monoclinic ZrO2 (space group P21/c), interstitial F next to interstitial H, charge +1, spin 1/2, about C1 symmetry, nucleus: Zr with 7 O at 2.07 to 2.24 Å, 2.19 Å from the atom with the most spin by HSE06 (remark: the isotropic part lacks core polarization) → axial ⁹¹Zr hyperfine coupling b (A∥ = a + 2b) 0.63 MHz